With r2SCAN+rVV10, we obtain for the 121Sb Mössbauer effect in tetragonal Ag4AsSb3Sr2 (P-4m2) an average isomer shift relative to InSb of 0.37 mm/s.
With DFT-r2SCAN, we obtain for the 121Sb Mössbauer effect in tetragonal LaPd2Sb2 (P4/nmm) an average isomer shift relative to InSb of 0.67 mm/s.
With r2SCAN+rVV10, we obtain for the 121Sb Mössbauer effect in monoclinic Ga2Sb4Sr3 (C2/c) an average isomer shift relative to InSb of 0.84 mm/s.
With DFT-r2SCAN, we obtain for the 121Sb Mössbauer effect in tetragonal Sb2ScV2Zr (I4mm) an average isomer shift relative to InSb of 2.41 mm/s.
Calculations on the 121Sb Mössbauer spectrum of Ba2CuAu3Sb4 (P-4m2) with r2SCAN+rVV10 yield an average isomer shift relative to InSb of -0.54 mm/s.
With DFT-r2SCAN, we obtain for the 121Sb Mössbauer spectrum of Sr2ScRh4Sb3 (P-4m2) an average isomer shift relative to InSb of 2.11 mm/s.
Calculations on the 121Sb Mössbauer effect in tetragonal MgSb2Sr (I4/mmm) with r2SCAN+rVV10 yield an average isomer shift relative to InSb of -0.13 mm/s.
Calculations on the 121Sb Mössbauer effect in monoclinic FO7Sb5 (C2/m) with r2SCAN+rVV10 yield an average isomer shift relative to InSb of -4.18 mm/s.
Calculations on the 121Sb Mössbauer spectrum of Sb2Se3 (P21/c) with r2SCAN+rVV10 yield an average isomer shift relative to InSb of -4.80 mm/s.
With DFT-r2SCAN, we obtain for the 121Sb Mössbauer effect in tetragonal Sb5Ti10Zn (I422) an average isomer shift relative to InSb of 2.33 mm/s.
Calculations on the 121Sb Mössbauer spectrum of La4Sb3N2 (C2/m) with r2SCAN+rVV10 yield an average isomer shift relative to InSb of 0.30 mm/s.
With DFT-r2SCAN, we obtain for the 121Sb Mössbauer effect in monoclinic F11O5Sb7 (C2) an average isomer shift relative to InSb of -5.93 mm/s.